According to DFT (r2SCAN), boundary diffusion of Nb in hcp Ru along the (10-12)[1-210] symmetric tilt boundary (remark: this method missed its lab check) has a migration barrier of the pair of substitutional Nb and a vacancy on Ru sites (along [1-210]) of 2.42 eV and a migration barrier of the pair of substitutional Nb and a vacancy on Ru sites (along [10-1-1]) of 3.05 eV.